The reaction Ru(dmbd)(CO)3 → Ru(dmbd)(CO)3* (between the inhibitors; Ru(dmbd)(CO)3 = tricarbonyl(2,3-dimethylbutadiene)ruthenium) at a full inhibitor layer of ethanol (bound by EtOH → C2H5O* + ½ H2; 5.7 per nm²), less one molecule per cell, on bare Ru(0001) surface (A = 1.57 nm² per cell) was studied in r²SCAN+rVV10 (remark: not checked against measurements; other bonds change too; the inhibitors move aside, over an unknown barrier), where its reaction energy from the separated reactants to the adsorbed products equals -2.19 eV.

Within r²SCAN+rVV10//rev-vdW-DF2, the reaction HCHO* → CH2* + O* on Mo(110) (remark: not checked against measurements) is found to have a ΔE$_{rxn}$ (species adsorbed separately) of -1.65 eV.